- bare (110) face of tungsten, reaction C8H17S* → C8H17* + S* at a full inhibitor layer of 1-octanethiol (bound by OctSH → C8H17S* + ½ H2; 6.1 per nm²), surface cell area 1.48 nm²: r²SCAN+rVV10 atoms-in-molecules (AIM) charge of the reacting W atom at the transition state 0.20 e, atoms-in-molecules (AIM) charge of the reacting C atom at the transition state -0.19 e, atoms-in-molecules (AIM) charge of the reacting S atom at the transition state -0.86 e